Computed values

[r2SCAN] tetragonal Ta3Ru2Rh [P4/mmm]: minimum tantalum–ruthenium bond distance d_min = 2.66 Å, minimum tantalum–rhodium bond distance d_min = 2.81 Å
[r²SCAN+rVV10] tetragonal ScZrTe2 [P4mm]: minimum scandium–tellurium bond distance d_min = 2.91 Å, minimum zirconium–tellurium bond distance d_min = 2.93 Å
[r²SCAN+rVV10] tetragonal Cs2ReO2Cl4 [I4/mmm]: minimum rhenium–oxygen bond distance d_min = 1.77 Å, minimum rhenium–chlorine bond distance d_min = 2.39 Å, minimum cesium–oxygen bond distance d_min = 3.53 Å
[r2SCAN] orthorhombic Pt2NiSi [Fmmm]: minimum nickel–silicon bond distance d_min = 2.31 Å, minimum platinum–silicon bond distance d_min = 2.45 Å